Simulation summary

[PW91] CoFe (P21/m, No. 11): DOS near E_F (about ±0.2 eV) = 0.949 states/eV per atom, mean carrier speed at the Fermi energy = 3.036 10⁵ m/s, electron spin polarization in an energy window around E_F = -68.00 %, maximum atom-resolved spin moment = 2.576 μ_B; vs experimental value: Fe0.5Co0.5 (B2, Pm-3m): ordered moment = 3 μB (for Fe, ordered alloy, approximate value, polarised neutron diffraction)
[GGA-PBE] W2CSi (P63/mmc): a = 3.130 angstrom, unit-cell parameter c = 12.26 angstrom